Computed values

The reaction MoCl5 → MoCl4* + Cl* at a full inhibitor layer of diethyl disulfide (bound by Et2S2 → 2 C2H5S*; 2.8 per nm²) on clean TiN(100) (simulation cell cross-section 1.78 nm²) was studied in rev-vdW-DF2//r2SCAN+rVV10 (remark: not checked against measurements; the top may be a constrained point on the way into the layer), where its TS energy relative to separated reactants equals -0.53 eV and its E_TS(inhibited) − E_TS(uninhibited), each at its best site equals 4.30 eV. Within optB88-vdW//r2SCAN+rVV10, the reaction Ta(NtBu)(NMe2)3 → C10H26N4Ta* + H* (by C-H scission; Ta(NtBu)(NMe2)3 = (tert-butylimido)tris(dimethylamido)tantalum) at a full inhibitor layer of butanethiol (bound by BuSH → C4H9S* + ½ H2; 6.1 per nm²), less one molecule per cell, on clean (110) facet of W (simulation cell cross-section 1.48 nm²) (remark: not checked against measurements; from a constrained structure, not a true saddle; the reference layer relaxed to a lower form) is found to have a TS energy relative to separated reactants of 2.23 eV, an activation barrier from the adsorbed state of 3.20 eV and an E_TS(inhibited) − E_TS(uninhibited), each at its best site of 5.49 eV. Within optB88-vdW//r2SCAN+rVV10, the reaction F* + HfCl4 → Cl* + HfFCl3 at a full inhibitor layer of aniline (bound by aniline → aniline*; 3.3 per nm²), less one molecule per cell, on amorphous HfO2 with 6.7 F per nm² (1.19 nm² cell) (remark: not checked against measurements; one patch of a glass that a learned potential made; the slab has a lower form) is found to have a TS energy relative to separated reactants of -1.23 eV, an activation barrier from the adsorbed state of 0.03 eV, an E_TS(inhibited) − E_TS(uninhibited), each at its best site of -0.20 eV, a reaction energy from the separated reactants to the adsorbed products of -2.09 eV and a reaction energy including product desorption, relative to the separated reactants of -0.12 eV. The reaction RuO4 → RuO3* + O* at a full inhibitor layer of diethyl sulfide (bound by Et2S → C2H5S* + C2H5*; 2.5 per nm²), less one molecule per cell, on clean (0001) facet of Ru (simulation cell cross-section 1.57 nm²) was studied in r2SCAN+rVV10 (remark: not checked against measurements; from a constrained structure, not a true saddle; the inhibitors move aside, over an unknown barrier), where its TS energy relative to separated reactants equals -4.94 eV and its E_TS(inhibited) − E_TS(uninhibited), each at its best site equals 0.32 eV.